Simulation summary

## gas-phase reaction CoCp(CO) + Si(OH)3(Si(OH)3) → Co(Si(OH)3)2Cp(CO), second reactant: a molecular model of an oxygen vacancy, which is an Si-Si bond; surface modeled: silica
ωB97X-D3(BJ) results
Si-Si distance (broken bond, in the product): 2.98 Å
Si-Si Mayer bond order (broken bond, in the product): 0.13
Co-Si distance (new bond in the product): 2.21 Å
Hirshfeld charge on the Co in the product: -0.06 e